Computed values

Q: What does HSE06 give for the Sn_{Si} defect in beta-Si3N4 in P63/m (in its lowest form at each charge) (remark: not checked against measurements)?
A: The ΔV_rel (q = -2, EF = EV) is 10.1 Å3, the relaxation volume (charge state -2, electron reservoir at the CBM) is 5.7 Å3, the change in formation energy per unit tensile biaxial strain in the (001) plane for charge state -2 with the Fermi level at the valence band maximum is -343 meV/%, the rate of change of the formation energy with uniaxial-stress tensile strain along [100], q = -2, Fermi energy at the valence band edge, lowest value over orientations is -239 meV/% and the maximum strain derivative of the defect formation energy over orientations, uniaxial tension along [100], charge state -2, Fermi level at the VBM is 28 meV/%.

Task: estimate the DD-r2SCAN result for a nearest-neighbor H_{i}–O_{i} pair in 4H-SiC (in its lowest form at each charge) (remark: not checked against measurements).
Answer: ΔV_rel (q = -1, EF = EV) 12.6 Å3, relaxation volume (charge state -1, electron reservoir at the CBM) 12.1 Å3, change in formation energy per unit tensile biaxial strain in the (001) plane for charge state -1 with the Fermi level at the valence band maximum -353 meV/%, rate of change of the formation energy with uniaxial-stress tensile strain along [100], q = -1, Fermi energy at the valence band edge, lowest value over orientations -202 meV/% and maximum strain derivative of the defect formation energy over orientations, uniaxial tension along [100], charge state -1, Fermi level at the VBM -19 meV/%

Task: estimate the r2SCAN result for the As_{N} defect in wurtzite AlN (in its lowest form at each charge) (remark: not checked against measurements).
Answer: relaxation volume in charge state 0 17.8 Å3, slope of the defect formation energy versus biaxial strain in the (001) plane (tensile positive) for charge state 0 -354 meV/% and strain derivative of the defect formation energy under uniaxial tension along [100], charge state 0 -126 meV/%

Q: What does DD-r2SCAN give for the Cu_{In} defect in zinc-blende InP (in its lowest form at each charge)?
A: The relaxation volume in charge state 0 is -17.4 Å3, the slope of the defect formation energy versus biaxial strain in the (001) plane (tensile positive) for charge state 0 is 70 meV/%, the strain derivative of the defect formation energy for uniaxial stress along [110] (tensile strain positive), charge state 0, minimum over defect orientations is 15 meV/% and the highest slope of formation energy vs. tensile strain among defect orientations, uniaxial stress along [110], charge 0 is 54 meV/%.

Q: What does HSE06 give for a nearest-neighbor Mg_{Zr}–H_{i} pair in baddeleyite (ZrO2) (in its lowest form at each charge) (remark: not checked against measurements)?
A: The ΔV_rel (q = -1, EF = EV) is 0.5 Å3, the relaxation volume (charge state -1, electron reservoir at the CBM) is 1.0 Å3, the change in formation energy per unit tensile biaxial strain in the (001) plane for charge state -1 with the Fermi level at the valence band maximum is -38 meV/% and the strain derivative of the defect formation energy under uniaxial tension along [100], charge state -1, Fermi level at the VBM is -55 meV/%.

Task: estimate the PBEsol result for the Al_{Co} defect in B20 CoSi (remark: not checked against measurements).
Answer: relaxation volume 6.9 Å3, dE_f/dε for biaxial strain in the (001) plane, tension positive -126 meV/% and ∂E_form/∂ε for [100] uniaxial loading with free lateral relaxation, tensile strain positive -45 meV/%

Task: estimate the r2SCAN result for a nearest-neighbor N_{O}–V_{O} pair in B4 ZnO (in its lowest form at each charge) (remark: not checked against measurements).
Answer: ΔV_rel (q = -1, EF = EV) -8.4 Å3, relaxation volume (charge state -1, electron reservoir at the CBM) -10.1 Å3, change in formation energy per unit tensile biaxial strain in the (001) plane for charge state -1 with the Fermi level at the valence band maximum 99 meV/%, rate of change of the formation energy with uniaxial-stress tensile strain along [100], q = -1, Fermi energy at the valence band edge, lowest value over orientations 23 meV/% and maximum strain derivative of the defect formation energy over orientations, uniaxial tension along [100], charge state -1, Fermi level at the VBM 32 meV/%

Task: estimate the r2SCAN result for the Co_{i} defect in monoclinic HfO2 in P21/c (in the lowest form on its migration path) (remark: a rival form or path lies close; not checked against measurements).
Answer: ΔV_rel (q = +2, EF = EV) 5.4 Å3 and relaxation volume (charge state +2, electron reservoir at the CBM) 7.2 Å3